With DFT-PBEsol, we obtain for tetragonal Au4Cu3Hg in I4/mmm a bulk modulus of 156 GPa.

Calculations on rhombohedral Y3BiO6 in R-3 with DFT-r2SCAN yield a bulk modulus of 141 GPa.

With MACE-MPA-0 (machine-learned potential), we obtain for hexagonal W4Ni3 in P6/mmm a bulk modulus of 278 GPa.

With PET-MAD-S 1.6 (machine-learned potential), we obtain for monoclinic RbAlP in C2/m a bulk modulus of 33 GPa.

Calculations on hexagonal ordered ScZnSi0.5Ge0.5 in P-6m2 with PET-OMat-S (machine-learned potential) yield a bulk modulus of 86 GPa.

Calculations on monoclinic Rh6Pt in C2/m with MACE-MPA-0 (machine-learned potential) yield a bulk modulus of 284 GPa.

With DFT-r2SCAN, we obtain for MgLaNO in Pca21 a bulk modulus of 102 GPa.

Calculations on tetragonal CuGa2PS2 in I-4m2 with DFT-PBEsol yield a bulk modulus of 86 GPa.

With SevenNet-0 (machine-learned potential), we obtain for tetragonal NbPt2Co in P4/mmm a bulk modulus of 252 GPa.

With MACE-MPA-0 (machine-learned potential), we obtain for Pd5Pt in P-62m a bulk modulus of 158 GPa.

Calculations on orthorhombic Ni3Fe2Co2 in Imm2 with MEAM (force field) yield a bulk modulus of 193 GPa.

With r²SCAN+D3(BJ), we obtain for rhombohedral TlGaSeTe in R3m a bulk modulus of 25 GPa.